First-principles data

r2SCAN predicts that Ga$_{\mathrm{Ce}}$ in ceria (cerium dioxide) has a nearest-neighbor Ga-O distance (charge state +3) of 1.90 Å, an off-center displacement of Ga (charge state +3) of 0.93 Å, a nearest-neighbor Ga-O distance (charge state +2) of 1.91 Å, an off-center displacement of Ga (charge state +2) of 0.81 Å, a nearest-neighbor Ga-O distance (charge state +1) of 1.94 Å and an off-center displacement of Ga (charge state +1) of 0.68 Å.